Relaxed structures from a DFT study of interstitial H near the interface of HfO2 on Ge(001)

They can include metastable forms and reference structures, such as a clean host or a free molecule. Learned potentials proposed many of the starting structures, and made any amorphous part.

A periodic cell (Ge88H5Hf37O86, net moment 1 μB), relaxed in HSE06:
216
Lattice="11.3521 0 0 0 11.3521 0 -0.0988 -0.4446 27.7928" pbc="T T T"
Ge 11.045 8.861 0.424
Ge 0.468 2.461 0.476
Ge 8.164 5.54 0.546
Ge 5.881 7.966 0.518
Ge 2.705 0.039 0.64
Ge 3.371 5.014 0.602
Ge 8.74 0.057 0.674
Ge 5.162 3.25 0.681
Ge 9.83 7.071 1.663
Ge 7.103 9.823 1.72
Ge 1.538 4.12 1.927
Ge 4.219 6.899 1.948
Ge 4.235 1.394 1.954
Ge 10.127 1.458 2.043
Ge 1.306 9.906 1.971
Ge 6.964 4.117 2.079
Ge 11.308 5.615 3.111
Ge 8.495 8.436 3.249
Ge 5.683 11.231 3.21
Ge 2.778 8.412 3.265
Ge 8.54 2.773 3.376
Ge 2.815 2.703 3.458
Ge 5.651 5.617 3.482
Ge 0.016 11.29 3.499
Ge 7.107 1.267 4.698
Ge 9.96 4.264 4.716
Ge 1.363 6.966 4.657
Ge 4.245 9.848 4.677
Ge 4.234 4.146 4.828
Ge 7.103 7.073 4.783
Ge 9.884 9.818 4.763
Ge 1.429 1.338 4.907
Ge 5.699 2.7 6.146
Ge 2.774 5.584 6.143
Ge -0.022 8.378 6.121
Ge 11.321 2.801 6.199
Ge 8.519 5.635 6.168
Ge 5.646 8.461 6.165
Ge 2.874 11.232 6.206
Ge 8.479 11.242 6.173
Ge 7.098 4.159 7.548
Ge 4.204 7.006 7.547
Ge 4.296 1.318 7.615
Ge 9.895 1.336 7.577
Ge 1.405 4.199 7.626
Ge 9.932 7.018 7.619
Ge 1.4 9.794 7.55
Ge 7.076 9.851 7.616
Ge 11.315 -0.136 8.94
Ge 5.62 5.556 8.934
Ge 2.854 2.759 8.991
Ge 8.5 2.766 8.998
Ge -0.018 5.6 9.047
Ge 2.78 8.381 8.992
Ge 8.528 8.459 9.026
Ge 5.694 -0.091 9.054
Ge 1.387 1.299 10.313
Ge 7.067 6.978 10.319
Ge 9.937 4.149 10.443
Ge 4.208 9.807 10.369
Ge 7.125 1.352 10.453
Ge 4.246 4.186 10.456
Ge 1.357 7.033 10.495
Ge 9.96 9.87 10.502
Ge 2.764 -0.12 11.729
Ge 5.645 8.375 11.726
Ge 0.006 2.65 11.803
Ge 8.495 5.627 11.772
Ge 8.603 0.014 11.906
Ge 5.681 2.741 11.851
Ge 2.728 5.55 11.863
Ge -0.008 8.458 12.001
Ge 4.143 1.304 13.127
Ge 7.058 9.891 13.068
Ge 7.257 4.065 13.21
Ge 4.199 6.984 13.181
Ge 1.312 4.094 13.276
Ge 9.882 6.971 13.342
Ge 1.455 9.954 13.381
Ge 10.055 1.352 13.473
Ge 5.852 5.636 14.344
Ge 5.507 -0.197 14.424
Ge 10.816 5.071 14.52
Ge 8.169 8.317 14.529
Ge 2.684 2.54 14.636
Ge 3.199 8.751 14.582
Ge 9.117 3.28 14.676
O 6.735 7.202 14.757
Ge 0.322 0.162 14.995
H 2.943 5.445 15.324
O 4.427 9.958 15.259
H 6.299 0.535 15.526
O 1.594 1.384 15.62
O 3.834 3.2 15.739
H 11.291 5.381 15.93
O 5.744 5.27 16.084
O 2.662 8.374 16.185
O 8.035 8.765 16.247
O 2.93 5.603 16.265
O 8.762 3.003 16.399
O 10.925 10.906 16.455
O 8.431 5.905 16.722
Hf 6.596 7.111 16.904
O 0.088 7.948 17.034
O 4.275 0.622 17.371
O 4.917 7.945 17.364
O 8.137 0.532 17.547
O 5.853 3.002 17.488
Hf 4.147 4.289 17.48
Hf 1.835 6.974 17.455
Hf 4.099 9.754 17.532
O 2.123 10.557 17.477
Hf 7.571 4.184 17.571
O 6.126 10.3 17.794
Hf 2.369 1.168 17.868
O 2.329 3.227 17.885
O 0.303 5.666 17.932
Hf 6.187 1.053 17.951
Hf 0.286 9.752 18.078
Hf 8.178 9.872 18.09
Hf 9.863 6.785 18.172
O 5.969 5.553 18.435
Hf 9.709 1.592 18.578
O 7.635 7.717 18.557
O 9.839 8.769 18.623
O 0.451 1.217 18.661
O 2.932 5.61 18.714
O 10.491 3.535 18.925
O 1.92 8.296 18.927
O 8.037 2.735 19.059
Hf 1.014 4.173 19.12
O 8.46 5.261 19.054
O 9.798 11.012 19.187
O 4.04 9.861 19.589
O 4.255 3.675 19.758
O 5.717 0.863 19.857
O 2.832 1.065 19.854
Hf 6.877 6.451 19.989
O 7.574 10.125 20.028
O 0.834 10.284 19.981
O 10.294 6.572 20.099
Hf 9.137 3.973 20.531
O 5.97 8.128 20.603
O 10.026 1.782 20.738
O 1.23 2.886 20.747
Hf 3.452 5.426 20.715
Hf 0.874 0.867 20.78
O 1.358 5.401 20.799
Hf 2.427 9.118 20.767
Hf 5.689 10.208 20.767
Hf 4.418 2.045 20.876
Hf 9.278 10.304 21.086
O 3.349 7.322 21.309
O 7.89 5.407 21.392
O 5.393 5.748 21.466
O 10.54 4.487 21.872
Hf 10.929 6.71 21.944
O 9.381 8.514 21.95
O 0.842 8.37 22.101
O 4.096 9.515 22.114
O 1.944 10.878 22.097
O 10.798 -0.17 22.22
O 8.134 3.061 22.169
O 8.219 0.139 22.321
O 5.378 0.3 22.308
O 5.379 3.096 22.427
O 3.105 4.354 22.396
Hf 5.108 7.699 22.433
O 3.215 1.745 22.472
Hf 1.067 3.983 22.491
Hf 9.571 1.769 22.801
Hf 6.729 4.509 22.793
O 6.685 9.245 22.767
O 0.285 2.117 23.214
Hf 3.586 -0.115 23.374
O 0.864 5.834 23.435
O 6.753 6.69 23.414
Hf 0.567 9.885 23.435
O 9.585 6.464 23.486
Hf 8.333 8.155 23.735
Hf 6.742 -0.194 23.877
Hf 3.868 3.188 23.895
O 4.584 7.481 24.372
O 10.28 9.102 24.432
O 2.361 9.871 24.381
O 9.545 3.293 24.493
O 1.873 3.699 24.526
O 8.965 0.878 24.576
O 4.944 4.738 24.586
O 4.957 10.437 24.685
O 6.517 1.661 24.804
O 7.384 4.478 24.756
O 3.041 1.402 24.893
O 0.141 -0.014 25.004
O 7.902 9.821 24.969
Hf 1.075 1.805 25.125
Hf 9.358 5.317 25.122
Hf 6.058 6.289 25.336
Hf 1.503 5.735 25.39
O 8.093 6.939 25.515
Hf 8.102 2.46 25.646
Hf 3.65 8.863 25.62
Hf 9.651 10.635 25.607
O 2.178 7.523 25.768
O 11.051 5.666 26.088
O -0.049 2.507 26.641
O 5.23 7.801 26.67
O 2.729 4.884 26.784
H 0.254 8.044 26.897
O 8.464 0.623 26.998
O 8.607 4.109 26.97
H 5.558 2.409 27.064
O 3.405 9.925 27.292
O 1.532 0.786 27.598
O 6.663 6.035 27.619
O 9.846 9.817 27.575

A periodic cell (Ge176H9Hf74O172, charge +1), relaxed in HSE06:
431
Lattice="11.3521 11.3521 0 -11.3521 11.3521 0 -0.0988 -0.4446 27.7928" pbc="T T T"
Ge -0.274 8.825 0.43
Ge 0.354 2.398 0.489
Ge -3.142 5.541 0.516
Ge 5.897 7.93 0.513
Ge -5.438 7.965 0.488
Ge 0.446 13.814 0.474
Ge -0.219 20.092 0.489
Ge 3.318 4.988 0.598
Ge 8.832 11.27 0.646
Ge -8.683 11.372 0.631
Ge 2.716 11.404 0.622
Ge 3.365 16.359 0.649
Ge -3.177 16.861 0.572
Ge -2.58 11.345 0.676
Ge -6.226 14.583 0.658
Ge 5.152 14.591 0.666
Ge -1.51 7.058 1.674
Ge -4.249 9.808 1.725
Ge 7.115 9.781 1.701
Ge -1.514 18.365 1.708
Ge 1.469 4.086 1.894
Ge 4.209 6.881 1.921
Ge -7.143 12.723 1.931
Ge 1.519 15.452 1.947
Ge 4.258 18.255 1.937
Ge 1.308 9.921 1.957
Ge 4.24 12.736 1.95
Ge -1.224 12.767 2.045
Ge 6.982 15.467 2.028
Ge 1.332 21.225 2.004
Ge -1.26 1.369 2.079
Ge -4.415 15.443 2.064
Ge -0.043 5.611 3.133
Ge 2.784 8.412 3.24
Ge -5.674 11.235 3.207
Ge 5.7 11.219 3.197
Ge -0.037 16.944 3.166
Ge -2.848 8.43 3.255
Ge 2.809 19.74 3.279
Ge -2.856 19.765 3.259
Ge -8.57 14.039 3.428
Ge -2.832 14.099 3.353
Ge 8.509 14.094 3.351
Ge 5.628 5.599 3.463
Ge 0.025 11.274 3.509
Ge 2.817 14.036 3.461
Ge 5.674 16.952 3.458
Ge 0.025 22.597 3.523
Ge 1.367 6.979 4.648
Ge -1.424 4.232 4.689
Ge -7.102 9.839 4.674
Ge 4.247 9.835 4.658
Ge -4.254 12.616 4.698
Ge 7.095 12.612 4.696
Ge -1.428 15.579 4.713
Ge 1.373 18.316 4.672
Ge -4.248 7.06 4.769
Ge 7.08 7.051 4.766
Ge -1.467 9.816 4.765
Ge -7.148 15.49 4.801
Ge 4.242 15.498 4.808
Ge -1.474 21.149 4.769
Ge -9.929 12.676 4.896
Ge 1.43 12.677 4.907
Ge 2.772 5.594 6.134
Ge -0.018 8.382 6.128
Ge 5.69 14.05 6.143
Ge -5.67 14.063 6.135
Ge 2.787 16.933 6.14
Ge -0.027 19.726 6.136
Ge -0.04 2.8 6.178
Ge -2.831 5.623 6.16
Ge -5.703 8.458 6.155
Ge 5.639 8.456 6.158
Ge -8.476 11.226 6.198
Ge -2.87 11.248 6.17
Ge 2.882 11.22 6.203
Ge 8.483 11.245 6.163
Ge -0.037 14.148 6.191
Ge -2.846 16.978 6.164
Ge -4.262 4.16 7.539
Ge -7.156 7.022 7.537
Ge 4.192 7.017 7.547
Ge -4.276 15.523 7.549
Ge 1.395 21.154 7.544
Ge -1.464 1.345 7.564
Ge 1.388 4.209 7.594
Ge -1.42 7.013 7.606
Ge 1.404 9.794 7.556
Ge -4.286 9.86 7.59
Ge 7.071 9.86 7.586
Ge -7.065 12.672 7.597
Ge -1.461 12.694 7.577
Ge 4.29 12.667 7.608
Ge 1.401 15.551 7.601
Ge -1.438 18.366 7.615
Ge -0.026 -0.108 8.939
Ge -5.732 5.58 8.921
Ge -2.85 2.782 8.997
Ge 2.833 2.767 8.964
Ge -0.017 5.601 9.038
Ge 5.624 5.596 8.953
Ge -8.569 8.408 8.995
Ge 2.787 8.397 9.018
Ge -2.847 8.462 8.997
Ge 8.496 8.467 9.019
Ge -0.018 11.239 8.953
Ge -5.668 11.264 9.032
Ge 5.697 11.257 9.035
Ge -2.853 14.141 8.996
Ge 2.835 14.108 8.982
Ge -0.012 16.957 9.021
Ge 1.385 1.33 10.316
Ge -4.317 7.014 10.306
Ge 1.408 12.654 10.345
Ge -1.411 4.165 10.441
Ge 4.215 4.199 10.419
Ge 7.02 7.045 10.364
Ge -7.148 9.841 10.371
Ge 4.24 9.818 10.382
Ge -4.246 12.712 10.415
Ge 7.112 12.71 10.42
Ge -1.395 15.522 10.424
Ge 4.218 15.564 10.417
Ge 1.355 7.023 10.489
Ge -1.424 9.87 10.453
Ge 9.944 9.877 10.459
Ge 1.354 18.394 10.466
Ge -2.891 5.654 11.731
Ge -5.752 8.381 11.742
Ge -8.564 11.296 11.739
Ge -2.827 17.048 11.719
Ge 0.017 2.676 11.822
Ge 5.597 8.413 11.849
Ge 2.848 11.267 11.753
Ge 0.028 14.033 11.806
Ge -5.687 14.12 11.802
Ge 5.646 14.111 11.79
Ge 2.745 5.558 11.88
Ge -0.042 8.463 11.95
Ge -2.779 11.373 11.867
Ge 8.574 11.354 11.867
Ge 2.729 16.936 11.862
Ge -0.006 19.832 11.962
Ge -4.336 9.921 13.034
Ge -4.163 4.101 13.123
Ge 7.034 9.975 13.118
Ge -4.097 15.481 13.077
Ge -7.2 7.008 13.233
Ge -7.199 12.738 13.159
Ge 4.196 12.72 13.175
Ge 1.308 4.142 13.303
Ge -1.525 6.985 13.312
Ge 4.146 6.963 13.294
Ge -9.901 9.977 13.319
Ge 1.455 9.953 13.263
Ge 1.318 15.505 13.284
Ge -1.467 18.373 13.334
Ge -1.35 1.349 13.402
Ge -1.33 12.715 13.399
Ge -5.529 5.657 14.336
Ge -5.433 17.021 14.328
Ge -5.855 11.188 14.425
Ge -0.611 5.051 14.491
Ge -3.242 8.362 14.517
Ge 8.197 8.401 14.544
Ge 5.581 11.294 14.539
Ge -2.284 14.675 14.534
Ge -0.553 16.456 14.511
Ge -2.335 3.284 14.55
Ge -8.206 8.788 14.617
Ge 2.631 13.912 14.645
Ge 2.631 2.571 14.691
O -4.641 7.212 14.728
O 6.79 7.245 14.73
Ge 2.637 8.339 14.662
Ge 0.309 11.464 14.822
Ge 0.268 0.148 14.901
O 1.177 7.215 15.165
H 0.396 7.78 15.208
O -6.983 10.029 15.24
O 4.575 10.152 15.369
O 1.516 12.695 15.447
O 1.49 1.384 15.53
H -5.036 11.862 15.543
H 6.462 12.144 15.495
H -0.11 16.711 15.94
H -0.272 5.236 15.956
O -5.393 16.548 16.032
O -0.275 10.53 16.145
O -7.795 14.227 16.124
O 3.462 14.245 16.136
O 5.761 16.618 16.063
O -3.505 8.849 16.204
O -2.772 14.413 16.201
O 2.527 19.842 16.2
O -2.762 3.057 16.256
O 8.067 8.829 16.274
O 3.246 5.697 16.365
O 2.787 8.591 16.381
O 10.93 10.859 16.352
O 2.948 17.024 16.354
O -2.982 5.948 16.68
O -2.829 17.335 16.726
Hf 6.636 7.131 16.875
Hf -4.811 7.177 16.888
O -0.062 19.348 17.12
O -6.454 8.074 17.267
Hf 2.065 6.922 17.392
O 5.08 8.112 17.351
Hf 4.17 9.93 17.41
O -7 11.988 17.427
O 4.398 12.066 17.435
Hf 1.809 18.306 17.421
Hf -3.902 4.231 17.475
O -9.227 10.715 17.528
O 2.225 10.743 17.483
O 8.146 11.884 17.477
O -5.539 14.379 17.524
O 5.742 14.466 17.529
Hf -3.831 15.55 17.472
Hf 3.93 15.792 17.531
Hf 4.084 4.371 17.566
Hf -7.27 9.881 17.553
O -3.097 11.848 17.572
Hf -8.921 12.721 17.749
Hf 2.445 12.736 17.705
O 0.29 5.982 17.803
O -1.192 8.629 17.772
O 0.23 17.043 17.901
O -5.161 10.337 17.955
Hf -5.05 12.457 17.994
Hf 6.288 12.576 18.026
Hf 0.32 21.158 18.047
O 2.18 3.422 18.056
Hf -3.087 9.821 18.09
Hf 8.179 9.889 18.137
Hf 0.393 10.098 18.12
O 0.343 12.41 18.136
O 2.141 14.733 18.138
Hf -1.639 6.726 18.152
O 6.188 10.392 18.216
Hf -1.526 18.138 18.244
O -5.458 5.704 18.415
O -5.468 16.98 18.376
Hf -1.595 1.58 18.481
O 0.484 1.284 18.604
O 7.696 7.739 18.55
O -3.622 7.751 18.561
Hf -1.555 12.839 18.675
O -0.937 3.616 18.834
O 1.663 8.422 18.82
O 2.873 5.737 18.852
O 9.901 10.933 18.852
O 7.968 14.026 18.915
O 2.786 17.083 18.884
O 1.913 19.747 18.868
O -2.997 5.221 19.029
O -3.307 14.071 18.981
O -0.878 14.774 19.017
O -3.012 16.628 18.994
O -1.447 10.727 19.104
O -1.417 20.013 19.128
Hf 0.863 4.385 19.178
Hf 0.856 15.705 19.305
O 3.997 9.898 19.534
O -7.31 9.932 19.577
O -8.505 12.541 19.788
O 2.823 12.557 19.77
O -7.106 15.125 19.841
O 4.243 15.155 19.849
O -5.575 12.29 19.88
O 5.758 12.368 19.922
Hf -4.55 17.821 19.949
Hf -4.508 6.46 19.995
O -10.644 10.331 20.019
O 0.936 10.555 20.034
O -1.212 6.769 20.058
O -3.644 10.193 20.076
O 7.799 10.196 20.142
O -1.065 17.373 20.184
Hf -2.338 3.877 20.484
Hf -2.289 15.414 20.477
O -1.373 1.69 20.599
O -5.351 8.173 20.556
O 6.044 8.202 20.577
Hf 5.742 10.266 20.562
O 1.185 3.04 20.69
Hf -8.899 9.165 20.706
Hf 2.448 9.159 20.678
Hf -5.59 10.264 20.691
O -1.226 12.741 20.744
Hf 0.982 0.983 20.755
Hf 3.394 5.468 20.819
Hf 9.671 10.015 20.832
Hf 4.368 13.469 20.848
O 1.237 14.295 20.814
Hf 3.412 16.831 20.823
O 1.246 5.581 20.876
Hf -6.909 13.449 20.884
O 1.276 16.83 21.036
Hf 1.156 12.28 21.117
Hf -1.953 10.563 21.177
O 3.376 7.396 21.265
O 3.346 18.753 21.318
O -3.545 5.31 21.351
O -3.522 16.807 21.357
O -5.991 5.801 21.499
O 5.354 5.798 21.46
O -0.9 4.553 21.678
Hf -0.438 6.795 21.857
O -1.888 19.692 21.904
O 0.88 8.359 22.046
O -1.9 8.715 21.966
O -7.182 9.588 22.035
O 4.23 9.565 22.022
O -9.368 10.878 22.025
O -0.906 15.349 21.982
Hf -0.4 18.046 21.971
O 0.833 19.68 21.987
O -3.233 2.973 22.145
O 2.078 10.753 22.15
O -3.299 14.422 22.075
O 10.835 11.078 22.188
O 5.473 11.642 22.317
O -5.972 11.731 22.285
Hf -6.219 7.786 22.413
Hf 5.164 7.758 22.419
O -0.393 11.114 22.424
O 8.357 11.306 22.449
O -3.061 11.661 22.445
O 3.102 13.034 22.392
O -8.192 13.129 22.393
Hf 0.888 4.033 22.496
O 2.933 4.444 22.494
O 5.336 14.4 22.515
O -6.083 14.522 22.51
O 3.073 15.726 22.485
Hf 1.034 15.306 22.61
Hf -1.862 1.532 22.663
O -4.645 9.329 22.723
Hf -4.622 4.469 22.82
Hf -1.709 13.327 22.828
Hf -4.622 15.86 22.79
O 0.281 2.025 22.947
O 6.766 9.129 22.899
O -4.566 6.79 23.347
Hf -7.768 11.262 23.331
O 0.426 13.363 23.262
O -1.817 6.551 23.361
O 6.735 6.635 23.41
Hf 3.707 11.197 23.354
Hf 0.65 21.169 23.378
O 0.672 5.837 23.498
Hf 0.649 9.767 23.496
O 0.734 17.142 23.528
O -1.792 17.72 23.462
Hf 8.39 8.132 23.738
Hf -2.991 8.257 23.669
Hf 6.809 11.059 23.839
Hf -4.64 11.189 23.838
Hf -7.664 14.579 23.913
Hf 3.853 14.586 23.934
O -8.85 9.687 24.178
O -6.736 7.487 24.345
O 4.577 7.475 24.339
O 2.495 9.818 24.363
O -0.955 20.332 24.382
O -1.545 3.481 24.483
O 1.646 3.662 24.537
O -0.999 9.043 24.501
O -1.808 14.757 24.469
O 1.852 15.036 24.617
O 5.008 16.064 24.617
O -3.865 4.66 24.671
O 4.798 4.701 24.736
O 5.032 10.44 24.728
O -6.4 10.509 24.68
O 9.849 12.339 24.669
O -1.945 12.364 24.667
O 7.287 12.879 24.716
O -8.533 12.743 24.779
O -4.014 15.885 24.761
Hf 0.778 1.742 24.946
O -3.356 9.956 24.891
O 3.147 12.772 24.875
O -4.574 12.963 24.852
Hf -1.945 5.453 25.029
O 8.115 9.885 24.957
O -10.869 11.053 25.069
O 0.355 11.193 25.141
Hf 1.153 13.047 25.204
Hf -2.039 16.708 25.161
Hf 6.022 6.244 25.301
Hf -5.201 6.343 25.273
Hf 1.433 5.73 25.412
O -3.227 7.076 25.478
Hf 1.447 17.06 25.471
O -3.269 18.343 25.511
Hf -7.698 8.834 25.595
Hf 3.678 8.82 25.636
Hf 9.896 10.515 25.617
Hf -1.582 10.629 25.605
Hf -3.035 13.727 25.738
Hf -2.614 2.367 25.76
O 2.184 7.499 25.774
O 2.198 18.833 25.785
O -0.336 5.772 26.174
O -0.351 17.047 26.177
O -0.344 2.292 26.649
O -6.078 7.828 26.647
O -0.117 13.792 26.629
O 5.243 7.759 26.67
O 2.607 4.819 26.802
O 2.671 16.208 26.85
H 0.314 8.02 26.919
O -2.671 4.134 26.95
O 8.703 11.839 26.974
O -2.808 11.935 27.016
H -5.832 13.746 27.045
H 5.507 13.755 27.042
O -2.717 15.444 26.999
H 0.397 19.268 26.997
O -8.024 9.94 27.231
O 3.413 9.918 27.299
O -4.626 6.058 27.599
O 9.955 9.671 27.602
O -1.48 9.765 27.589
O 1.608 12.226 27.579
O -4.653 17.369 27.644
O -9.89 12.127 27.678
